DFT results

clean Si(001)-(2×1) surface, band of the Ge-Si stretch of SiH bonded to two Cl and Ge (mixed with the skeletal bend at SiH bonded to two Cl and Ge; one mode per cell) at the reacting site after the step SiH2Cl2(g) → SiHCl2* + H* (at the two atoms of one dimer (bare Ge and bare Ge)), A_cell = 2.4 nm² by r2SCAN+rVV10 (remark: the product may have lower forms) -> ω_harm 354 cm⁻¹, ω_harm (D in place of H) 341 cm⁻¹
α-Al2O3 (R-3c), Si on Al's site next to interstitial H, charge 0, C1 symmetry, local vibrational mode: the 3rd highest of 3, a bend or wag of H across its bond to Si by HSE06 at r2SCAN's lattice (remark: the structure may be metastable in r2SCAN) -> harmonic vibrational wavenumber 1165 cm⁻¹
hydroxylated α-cristobalite SiO2(101) (single silanols, 4.9 OH/nm²), band of the antisymmetric C-H stretch of CH3 bonded to C (the lower in wavenumber of 2 such; 2 modes per cell) at the reacting site after the step O-H* + Hf(MeCp)2Me(OMe) → O-Hf(MeCp)2(OMe)* + CH4, A_cell = 1.6 nm² by r2SCAN+rVV10 (remark: such values missed their lab check in r2SCAN+rVV10; the product may have lower forms) -> intensity-weighted ⟨ν̃_harm⟩ 3086 cm⁻¹, anharmonic wavenumber ν̃_anh (Morse approximation) 2961 cm⁻¹, ω_harm (D in place of H) 2282 cm⁻¹
hydroxylated monoclinic HfO2(001) (bridging OH density 7.6 nm⁻²), band of the bend of OH bonded to two Hf (the 3rd highest in wavenumber of 3 such; 3 modes per cell) at the reacting site before the step O-H* + HfCl4 → O-HfCl3* + HCl, A_cell = 1.1 nm² by r2SCAN+rVV10 (remark: such values missed their lab check in r2SCAN+rVV10; less sure, as it couples to atoms that were held) -> intensity-weighted ⟨ν̃_harm⟩ 630 cm⁻¹
β-Si3N4(10-10) with 4.5 NH2/nm² and 4.5 NH/nm², band of the Si-N stretch of NH2 bonded to Si (mixed with the motion of the slab's own bonds; 3 modes per cell), A_cell = 1.3 nm² by HSE06-D3(BJ) (remark: such values missed their lab check in r2SCAN+rVV10) -> intensity-weighted ⟨ν̃_harm⟩ 875 cm⁻¹